{"formula": "BaSi2S5", "sg": "Fd-3m", "xc": "r²SCAN with spin–orbit coupling", "valence spin splitting [meV]": 0.00, "valence spin splitting coefficient α [eV Å]": 0.00, "conduction spin splitting [meV]": 0.00, "conduction spin splitting coefficient α [eV Å]": 0.00}
{"formula": "Ni₇AsP₂", "sg": "I4/mmm", "xc": "DFT-r2SCAN", "resistivity times mean free path along worst axis [×10⁻¹⁶ Ω m²]": 40.4}
{"formula": "Ni₂Cu₃Zn₂", "sg": "P1̄", "xc": "DFT-r2SCAN", "quadrupole coupling size (Zn) [MHz]": 2.63, "highest NQR line (Zn) [MHz]": 0.732}
{"formula": "Rb₂VIBr₅", "sg": "Imm2", "xc": "r²SCAN+U+rVV10", "effective density of valence states at 300 K [per cm³]": 4.7e+19, "distance to the next valence band of its spin [eV]": 0.00, "distance to the valence top of the other spin [eV]": 0.02}
{"formula": "KCa₂PuBr₈", "sg": "P2/m", "xc": "r²SCAN+rVV10", "energy of formation [eV/atom]": -2.08}
{"formula": "Li₂AcPuO₆", "sg": "R3̄", "xc": "r²SCAN+U", "energy above hull [meV/atom]": 33, "density [g/cm³]": 6.91}
{"formula": "RuOF", "sg": "P42/m", "xc": "DFT-r2SCAN", "shear modulus [GPa]": 53.2, "Young's modulus [GPa]": 145, "Poisson ratio": 0.36, "density [g/cm³]": 6.53, "hydrostatic bulk modulus [GPa]": 174, "universal anisotropy index": 3.8}
{"formula": "Y₃Fe₆CoNi₂", "sg": "R3̄m", "xc": "DFT-r2SCAN", "net moment [μB/atom]": 1.31}